Q: What does r2SCAN+rVV10 give for Sr2AuO3 (space group Cmcm)?
A: The magnetization M is 0.00 Bohr magnetons per atom.

Q: What does r2SCAN meta-GGA give for GdFeNi2 (space group Cm)?
A: The magnetization M is 1.06 Bohr magnetons per atom.

Q: What does r2SCAN meta-GGA give for BaLa4Si3O13 (space group P6_3)?
A: The magnetization M is 0.00 Bohr magnetons per atom.

Q: What does r2SCAN+rVV10 give for Po3Se4 (space group P3121)?
A: The magnetization M is 0.00 Bohr magnetons per atom.

Q: What does r2SCAN+rVV10 give for cristobalite-like germanium diselenide (space group I-42d)?
A: The magnetization M is 0.00 Bohr magnetons per atom.

Q: What does r2SCAN meta-GGA give for Cs3Bi2NbV2O12 (space group C2/c)?
A: The magnetization M is 0.00 Bohr magnetons per atom.

Q: What does r2SCAN+U give for TlYNi2O7 (space group Imma)?
A: The magnetization M is 0.00 Bohr magnetons per atom.

Q: What does r2SCAN meta-GGA give for Sc3Os2IrGe2B (space group Amm2)?
A: The magnetization M is 0.00 Bohr magnetons per atom.

Task: estimate the r2SCAN meta-GGA result for Ta2ZnGa5 (space group P-4m2).
Answer: magnetization M 0.00 Bohr magnetons per atom

Task: estimate the r2SCAN meta-GGA result for GdYCu2O4 (space group R-3m).
Answer: magnetization M 0.00 Bohr magnetons per atom

Q: What does r2SCAN meta-GGA give for Rb6Cr7Te10 (space group Amm2)?
A: The magnetization M is 0.00 Bohr magnetons per atom.

Q: What does r2SCAN meta-GGA give for Ta3Ge (space group I-4)?
A: The magnetization M is 0.00 Bohr magnetons per atom.